{"formula": "cubic CaSi₂ (calcium disilicide)", "sg": "Fm-3m, #225", "xc": "PBEsol", "density of states within about 0.2 eV of the Fermi level [states/eV per atom]": 0.425, "mean Fermi velocity [10⁵ m/s]": 6.140, "Drude plasma energy (mean over directions) [eV]": 6.053, "resistivity times mean free path, ρλ (mean over directions) [10⁻¹⁶ Ω m²]": 12.86, "energy relative to the R-3m structure [meV/atom]": 858.1}
{"formula": "tetragonal SrAl₄", "sg": "I4/mmm, #139", "xc": "r²SCAN", "density of states within about 0.2 eV of the Fermi level [states/eV per atom]": 0.230}